hexagonal mercury sulfide [P6₃mc] by DFT (LDA) -> lowest optical phonon at the zone centre (negative if imaginary) 21.57 cm⁻¹
Cs2SnGeCl6 [Pm] by SevenNet-0 (machine-learned potential) -> volume 38.5 Å³ per atom
WMoS2Se2 [Cm], +3.6% shear strain between [010] and [001] by PBE+D3(BJ) -> lowest optical phonon at the zone centre (negative if imaginary) 116.7 cm⁻¹, mean electronic relative permittivity 13.37, long-wavelength refractive index (mean over directions) 3.656
orthorhombic lanthanum dititanate [Cmc2₁], +2.4% shear strain between [010] and [100] by DFT-PBEsol -> energy relative to the unstrained cell 1.636 meV/atom, shear stress 1.753 GPa